InGaZnO₄ in the amorphous phase, O atom (bonded to 2 In and 1 Ga; 3.03 Å from the defect) at an O vacancy holding one H (charge -1; as H on metal; the missing O was bonded to 3 In and 1 Zn; nearest metals Zn at 1.6 Å, In at 1.9 Å, In at 2.4 Å, In at 2.4 Å and Ga at 3.5 Å) by DFT (r2SCAN) (remark: such values missed their lab check; a learned potential made the glass; metals trap two of the electrons, and in HSE06 such forms are almost never as stable as charge +1) => ¹⁷O C_Q 5.65 MHz, quadrupolar asymmetry 0.12